{"compound": "trigonal Al2NP", "space_group": "P3m1", "system": "+2% biaxial strain in the (0001) plane", "method": "r2SCAN", "strain normal to the (0001) plane [%]": -0.968}